Task: estimate the MS2 result for Sr3CrN3 in P63/m.
Answer: density of states within about 0.4 eV of the Fermi level 0.158 states/eV per atom

Task: estimate the r2SCAN result for NiCuAl4 in No. 156.
Answer: lattice constant a 2.763 Å and lattice constant c 12.51 Å